Calculated properties

compound  symmetry  system  theory  result
TiRuO4  P21/c  +1.12% shear strain between [001] and [010]  DFT (PBEsol)  mean distance to the nearest neighbour 1.963 Å; shortest distance from Ti to its first shell of neighbours 1.962 Å; longest distance from Ti to its first shell of neighbours 2.043 Å
Pt4S4Te3Se  -  two-dimensional (2D) nanosheet  DFT-LDA  mean distance to the nearest neighbour 2.465 Å; height between the outermost atoms 2.647 Å; lattice constant a 7.371 Å; mean distance from the Pt site to its first shell of neighbours 2.477 Å